Computed values

| crystal | case | functional | remark | result |
|---|---|---|---|---|
| the reaction IrH(PF3)4* → IrH(PF3)3* + PF3* on Ir(111) | - | r2SCAN+rVV10//rev-vdW-DF2 | the same calculation in rev-vdW-DF2 missed its lab check; no saddle, as the path falls straight to the products; further bonds break past the saddle; the top lies below the separated reactants or products | energy of the proposed path's top above the adsorbed reactant -0.15 eV; energy of the proposed path's top relative to the gas-phase reactant -1.12 eV |
| reaction Ni(acac)2* → Ni(acac)* + acac* on Si-terminated NiSi2(111) | acac: acetylacetonate | r2SCAN+rVV10//rev-vdW-DF2 | the same calculation in rev-vdW-DF2 missed its lab check; no saddle, and the path may rise further | energy of the proposed path's top above the adsorbed reactant 0.25 eV; energy of the proposed path's top relative to the gas-phase reactant -2.15 eV |
| reaction Rh(PF3)* → Rh* + PF3* on Rh(111) precovered with 3.0 PF3 per nm² | A = 1.01 nm² | rev-vdW-DF2 | this method missed its lab check on clean surfaces' barriers; the layer rearranges into a higher form than its reference, and a lower one may exist; no saddle, and the path may rise further | energy of the proposed path's top above the adsorbed reactant 0.37 eV; energy of the proposed path's top above the separately adsorbed products 0.48 eV |
| MoSi2(10-11) surface reaction SiHI* → SiI* + H* (hexagonal crystal structure, Si-terminated slab) | - | RPBE//rev-vdW-DF2 | the surface itself rearranges; no saddle was found on the path; the top lies below the separated reactants or products | energy of the proposed path's top above the adsorbed reactant -0.03 eV |